Relaxed structures from a DFT study of the gas-phase abstraction Ti(N(CH3)2)2Cl2 + CH3 → Ti(N(CH3)2)2Cl + CH3Cl

They can include metastable forms and fragments. Learned potentials proposed many of the starting structures.

A free molecule (4 C, 1 Cl, 12 H, 2 N and 1 Ti atoms, doublet), relaxed in ωB97X-D3(BJ):
20
pbc="F F F"
Ti 0.74 0.25 0.736
C -1.497 1.376 2.22
H -2.126 2.217 1.871
H -2.076 0.809 2.974
H -0.615 1.801 2.725
N -1.089 0.526 1.114
C -2.206 -0.086 0.421
H -1.85 -0.774 -0.363
H -2.856 0.671 -0.058
H -2.833 -0.676 1.116
C 0.478 -0.502 -2.135
H 0.971 0.046 -2.96
H 0.306 -1.541 -2.479
H -0.504 -0.032 -1.97
N 1.278 -0.462 -0.927
C 2.619 -0.993 -1.109
H 3.192 -0.923 -0.17
H 2.594 -2.056 -1.413
H 3.175 -0.431 -1.884
Cl 2.3 0.779 2.29

The reactants' complex (5 C, 2 Cl, 15 H, 2 N and 1 Ti atoms, doublet), relaxed in ωB97X-D3(BJ):
25
pbc="F F F"
Ti -0.855 0.127 0.04
C 1.588 0.921 -1.277
H 2.494 0.291 -1.345
H 1.897 1.978 -1.374
H 0.932 0.677 -2.126
N 0.895 0.697 -0.022
C 1.675 0.988 1.166
H 1.992 2.047 1.179
H 1.08 0.797 2.071
H 2.582 0.358 1.206
C 0.516 -2.559 -0.036
H 0.497 -3.201 -0.936
H 1.431 -1.952 -0.059
H 0.555 -3.22 0.849
N -0.647 -1.701 0.012
C -1.913 -2.417 0.047
H -2.76 -1.712 0.085
H -1.977 -3.061 0.942
H -2.04 -3.04 -0.857
Cl -2.029 0.576 -1.827
Cl -1.884 0.536 1.997
C -0.998 3.158 0.066
H -0.519 3.307 -0.904
H -0.424 3.304 0.983
H -2.086 3.103 0.121
